{"compound": "densified form of amorphous SiO2", "system": "one H2O molecule, transition-state structure in the ring of 10 Si and 10 O forming one cell's limiting constriction, whose centre lies 1.53 Å from the nearest atom of the undistorted network, shortest contact 1.48 Å from guest H to host O", "method": "r2SCAN+rVV10", "remark": "the glass is a bond-switching model; a lower path may be missing", "largest harmonic wavenumber of the guest species with the host immobilized [cm-1]": 3710, "2nd highest harmonic frequency from the guest-only partial Hessian [cm-1]": 2960, "3rd highest harmonic vibrational wavenumber of the guest in the rigid glass [cm-1]": 1580, "4th highest guest harmonic frequency in the frozen-host approximation [cm-1]": 1060, "5th highest guest harmonic frequency in the frozen-host approximation [cm-1]": 800, "6th highest guest harmonic frequency in the frozen-host approximation [cm-1]": 600}
{"compound": "porous organosilica glass (SiCOH) with Me/Si = 2/3 (simulation cell: Si27C18O45H54)", "system": "one HCl molecule, in one cell's bottleneck (nearest atom of the empty glass 3.06 Å from its center), at the TS, where the tightest contact is H···H at 2.10 Å", "method": "r2SCAN+rVV10", "remark": "the glass is a bond-switching model; a lower path may be missing; the top is approximate, as no saddle converged", "largest harmonic wavenumber of the guest species with the host immobilized [cm-1]": 2890, "2nd highest harmonic frequency from the guest-only partial Hessian [cm-1]": 200, "3rd highest harmonic vibrational wavenumber of the guest in the rigid glass [cm-1]": 50}